DFT results

Task: estimate the rev-vdW-DF2//r2SCAN+rVV10 result for acetylacetone (enol) adsorbed on bare bixbyite In2O3(111) (molecular adsorption, coverage 0.56 nm⁻²) (remark: at best metastable, as a reacted form is lower in r2SCAN+rVV10).
Answer: adsorption energy (negative if bound) -1.30 eV

Q: What does rev-vdW-DF2 give for the dissociation of adsorbed RhCl3 into adsorbed RhCl2 and Cl on Rh(111) (remark: it probably has a faster way to split; the saddle is mainly another motion than the bond's breaking)?
A: The Rh-Cl distance in the transition state (breaking bond) is 2.40 Å, the magnitude of the transition state's imaginary frequency (rigid slab) is 29 cm-1, the net Bader charge on the adsorbate in the transition state is -0.67 e and the zero-point correction to the forward barrier is 0.01 eV.

Task: estimate the hybrid DFT (HSE06) result for In$_2$CuCa in Cmcm (r2SCAN-relaxed structure, a < c < b).
Answer: mean Fermi velocity 9.43 ×10⁵ m/s

Task: estimate the rev-vdW-DF2//r2SCAN+rVV10 result for the reaction CH3* + H* → CH2* + H2(g) (elimination from an adsorbed fragment; the group's H leaves with the other site's H, and its C atom bonds to that site) at two neighbouring atoms of a step's edge (Si-CH3 and Si-H) on bilayer-stepped 4H-SiC(000$\bar{1}$), otherwise H-saturated (2.62 nm² simulation cell) (remark: not checked against measurements).
Answer: activation barrier 3.74 eV and reverse barrier (from the adsorbed products) 1.27 eV

Task: estimate the ωB97X-D3(BJ) result for the gas-phase insertion TiCpCl3 + SiH2 → Ti(SiH2Cl)CpCl2.
Answer: Ti-Cl distance (reacting bond in the first reactant) 2.21 Å, Ti-Cl Mayer bond order (reacting bond in the first reactant) 1.14 and Hirshfeld charge on the Ti in the first reactant 0.35 e

Task: estimate the rev-vdW-DF2//r2SCAN+rVV10 result for the etch step (*O)2SiF2 + HF(g) + MeOH(g) → (*O)SiF3 + *OH + CH3OH(g) (HF breaking the Si-O back bond, with MeOH as the proton's relay; once the site has reacted with 1 HF) on OH-functionalized amorphous SiO$_2$ at 4.1 OH/nm² (attack on the 1.61 Å bond of the Si with pre-reaction bonds to F (1.57, 1.58 Å) and O (1.60, 1.61 Å), in a cell of 1.45 nm²) (remark: r2SCAN+rVV10 missed its lab check on barriers; a higher saddle may lie on the way; one patch of a glass that a learned potential made; one site of one small amorphous model; the surface is metastable, as it has a lower form).
Answer: activation barrier (from the adsorbed state) 0.60 eV, transition-state energy (relative to the separated reactants) -0.98 eV, reverse barrier (from an intermediate) 0.24 eV and overall barrier (largest rise from any state to a later one, desorption included) 0.98 eV

Task: estimate the harmonic transition-state theory on optB88-vdW//rev-vdW-DF2 result for CH$_2$CHC* + O* → CHCHC* + OH* on Co(0001) (remark: the same calculation in rev-vdW-DF2 missed its lab check on barriers).
Answer: log10 of the forward rate constant in s⁻¹ (200 °C, per site at unit coverages) 1.2, log10 of the forward rate constant in s⁻¹ (300 °C, per site at unit coverages) 3.3, log10 of the forward rate constant in s⁻¹ (400 °C, per site at unit coverages) 4.8 and log10 of the backward rate constant in s⁻¹ (300 °C, per site at unit coverages) 5.2

Task: estimate the scalar-relativistic LDA result for a two-atom system of uncharged F and Al in free space (lowest electronic state found, relative to the separated-atom limit) (remark: not checked against measurements).
Answer: interaction energy (0.35 Å apart) 809.9 eV, interaction energy (0.4 Å apart) 569.0 eV, interaction energy (0.45 Å apart) 411.0 eV, interaction energy (0.5 Å apart) 305.1 eV, interaction energy (0.6 Å apart) 182.5 eV and interaction energy (0.7 Å apart) 119.6 eV